First-principles data

amorphous SnO2 containing an H_i defect | DD-PBE0 (remark: a learned potential made the glass; not checked against measurements; leaves out levels buried in the valence band; some of its traps are shallow in r2SCAN, and may ionise in a larger cell) | σ(ε_KS) of the filled defect level over sites, charge -1, OH group with two trapped electrons nearby: 0.52 eV